formula; system; theory; remark; thermochemical onset at 0 K [eV]
gas-phase dissociative ionization e⁻ + GeH3Me → GeH2Me + H⁺ + 2 e⁻; -; CCSD(T)//ωB97X-D3(BJ); not checked against measurements; 17.23
gas-phase electron-impact dissociative ionization e + SBr2 → SBr⁺ + Br + 2e; -; B2GP-PLYP-D3(BJ)//ωB97X-D3(BJ); not checked against measurements; 11.28
ion-pair production in the gas phase (e + Ir(CO)2(NO) → CO⁺ + Ir(CO)(NO)⁻ + e); -; CCSD(T)//ωB97X-D3(BJ); "not checked against measurements; some of this molecule's thresholds have a large triples correction"; 14.04
gas-phase dissociative ionization e⁻ + ZrF4(thf) → ZrF4 + THF⁺ + 2 e⁻; thf: tetrahydrofuran; ωB97M-V//ωB97X-D3(BJ); not checked against measurements; 10.23
gas-phase dissociative ionization e⁻ + Ni(CO)2(NMe3) → Ni(CO)2 + NMe3⁺ + 2 e⁻; -; r2SCAN-D4//ωB97X-D3(BJ); not checked against measurements; 8.70
gas-phase dissociative ionization e⁻ + Hf(OMe)4(CO) → Hf(OMe)4 + CO⁺ + 2 e⁻; -; ωB97M-V//ωB97X-D3(BJ); not checked against measurements; 14.31
gas-phase dissociative electron attachment e⁻ + Si(OMe)4 → Si(OMe)3 + OCH3⁻; -; ωB97M-V//ωB97X-D3(BJ); not checked against measurements; 3.89
gas-phase dissociative electron attachment e⁻ + TeMe(CF3) → TeMe + CF3⁻; -; r2SCAN-D4//ωB97X-D3(BJ); not checked against measurements; 0.59
gas-phase dissociative electron attachment e⁻ + TiCpBr → TiBr⁻ + Cp; -; CCSD(T)//ωB97X-D3(BJ); not checked against measurements; 3.56
gas-phase dissociative ionization e⁻ + SbMe2(NCO) → SbMe2 + NCO⁺ + 2 e⁻; -; r2SCAN-D4//ωB97X-D3(BJ); not checked against measurements; 15.13
the gas-phase dissociative electron attachment e⁻ + AsH2(OtBu) → AsH(OtBu) + H⁻; -; ωB97M-V//ωB97X-D3(BJ); not checked against measurements; 2.12
the gas-phase ion-pair formation e⁻ + SiBr(OMe) → Si(OMe)⁺ + Br⁻ + e⁻; -; ωB97M-V//ωB97X-D3(BJ); not checked against measurements; 6.77
NbF2⁻ + O dissociation channel of electron attachment to an isolated NbOF2 molecule; -; r2SCAN-D4//ωB97X-D3(BJ); not checked against measurements; 6.66
the gas-phase dissociative ionization e⁻ + OsH3 → OsH2 + H⁺ + 2 e⁻; -; ωB97M-V//ωB97X-D3(BJ); not checked against measurements; 16.42
gas-phase dissociative ionization e⁻ + AlH2(nPr) → AlH2 + nPr⁺ (rearranged) + 2 e⁻; -; PBE0-D3(BJ)//ωB97X-D3(BJ); not checked against measurements; 10.30
electron-impact ion-pair formation from gas-phase GeF(NH2)2 giving Ge(NH2)2⁺ and F⁻; -; ωB97M-V//ωB97X-D3(BJ); not checked against measurements; 8.56
electron-attachment-induced cleavage of vapor-phase SiF2I into neutral SiFI and the atomic fluorine anion; -; CCSD(T)//ωB97X-D3(BJ); not checked against measurements; 1.32
gas-phase dissociative electron attachment e⁻ + SnH3(NMe2) → SnH2(NMe2) + H⁻; -; ωB97M-V//ωB97X-D3(BJ); not checked against measurements; 2.24
gas-phase ion-pair formation e⁻ + BMe2(AsH3) → BMe2⁻ + AsH3⁺ + e⁻; -; B2GP-PLYP-D3(BJ)//ωB97X-D3(BJ); "not checked against measurements; the neutral has a lower form"; 10.16
gas-phase ion-pair formation e⁻ + GaCl3(PMe3) → GaCl2(PMe3)⁺ + Cl⁻ + e⁻; -; B2GP-PLYP-D3(BJ)//ωB97X-D3(BJ); not checked against measurements; 6.92
electron-impact ion-pair formation from gas-phase PdOCl giving PdCl⁺ and O⁻; -; PBE0-D3(BJ)//ωB97X-D3(BJ); not checked against measurements; 10.85
gas-phase ion-pair formation e⁻ + MoCl2(OEt) → MoCl(OEt)⁺ + Cl⁻ + e⁻; -; r2SCAN-D4//ωB97X-D3(BJ); not checked against measurements; 7.91
gas-phase dissociative ionization e⁻ + TeH(NMe2) → TeH + NMe2⁺ + 2 e⁻; -; B2GP-PLYP-D3(BJ)//ωB97X-D3(BJ); "not checked against measurements; a ground state's spin is unsure; the ion is taken intact, though it has a lower isomer"; 10.48
the gas-phase dissociative electron attachment e⁻ + InF(NH2) → In(NH2) + F⁻; -; ωB97M-V//ωB97X-D3(BJ); not checked against measurements; -0.21
electron-attachment-induced cleavage of vapor-phase InFBr into neutral InF and the atomic bromine anion; -; PBE0-D3(BJ)//ωB97X-D3(BJ); not checked against measurements; -1.89
electron-impact ion-pair formation from gas-phase ScOF giving ScF⁺ and O⁻; -; r2SCAN-D4//ωB97X-D3(BJ); not checked against measurements; 11.92
gas-phase EI fragmentation pathway FCO + e⁻ → CO + F⁺ + 2e⁻; -; ωB97M-V//ωB97X-D3(BJ); not checked against measurements; 18.90
gas-phase dissociative ionization e⁻ + MnMe(CO)3 → Mn(CO)3 + CH3⁺ + 2 e⁻; -; r2SCAN-D4//ωB97X-D3(BJ); "not checked against measurements; a ground state's spin is unsure"; 12.29
capture of a free electron by vapor-phase InH2(OH2) with dissociation to InH2⁻ + H2O; -; B2GP-PLYP-D3(BJ)//ωB97X-D3(BJ); not checked against measurements; -0.99
gas-phase dissociative electron attachment e⁻ + Zr(OiPr)3 → Zr(OiPr)2⁻ + OiPr; -; ωB97M-V//ωB97X-D3(BJ); not checked against measurements; 4.54
gas-phase electron-impact dissociative ionization e + GaBrI → GaI⁺ + Br + 2e; -; r2SCAN-D4//ωB97X-D3(BJ); not checked against measurements; 10.96
ion-pair production in the gas phase (e + FeI(CO)2 → CO⁺ + FeI(CO)⁻ + e); -; ωB97M-V//ωB97X-D3(BJ); "not checked against measurements; unsure, as CCSD(T) disagrees; spin-contaminated"; 13.50